Q: What does GGA-PBEsol give for sodium magnesium zirconium selenide (Na₂MgZrSe₄) (space group #10) ((010)-plane biaxial strain: +1%, cell clamped out of plane) (remark: without LO-TO splitting)?
A: The highest Γ-point phonon frequency is 268 cm⁻¹.

Task: estimate the GGA-PBEsol result for Cu5In (space group C2/m) (-3% biaxial strain in the (001) plane) (remark: without LO-TO splitting).
Answer: highest Γ-point phonon frequency 246 cm⁻¹

Task: estimate the vdW-DF-C09 result for Zn3Se2Te (space group I-4m2) (remark: without LO-TO splitting).
Answer: highest Γ-point phonon frequency 222 cm⁻¹

Task: estimate the WC result for the Zr-Au-Ga compound ZrAuGa (space group #216) (remark: without LO-TO splitting).
Answer: highest Γ-point phonon frequency 197 cm⁻¹

Q: What does Stillinger-Weber (force field) give for ordered CdS₀.₂₅Se₀.₇₅ (space group #6) (-1.6% (001) biaxial strain) (remark: without LO-TO splitting)?
A: The highest Γ-point phonon frequency is 359 cm⁻¹.

Task: estimate the PET-OMAD-S (machine-learned potential) result for barium silver silicide (Ba₂AgSi) (space group #160) (remark: without LO-TO splitting).
Answer: highest Γ-point phonon frequency 238 cm⁻¹

Task: estimate the PET-MAD-S 1.6+D3(BJ) (machine-learned potential) result for ordered Mg₀.₂₅Zn₀.₇₅Se₀.₂₅Te₀.₇₅ (space group #160) (remark: without LO-TO splitting).
Answer: highest Γ-point phonon frequency 292 cm⁻¹

Q: What does BEEF-vdW give for tin tungsten sulfide (SnWS₄) (space group #10) (remark: without LO-TO splitting)?
A: The highest Γ-point phonon frequency is 345 cm⁻¹.

Q: What does DFT-LDA give for the Mg-Pd-Ga compound MgPd₂Ga (space group #123) (remark: without LO-TO splitting)?
A: The highest Γ-point phonon frequency is 300 cm⁻¹.

Q: What does r²SCAN give for In₄NP₂Sb (space group #156) (remark: without LO-TO splitting)?
A: The highest Γ-point phonon frequency is 518 cm⁻¹.

Task: estimate the GGA-PBEsol result for SrAuSF (space group #129) (remark: without LO-TO splitting).
Answer: highest Γ-point phonon frequency 301 cm⁻¹

Q: What does HSE give for SrMgPdGe2 (space group I-4m2) (+4.5% shear strain between [100] and [001]) (remark: without LO-TO splitting)?
A: The highest Γ-point phonon frequency is 284 cm⁻¹.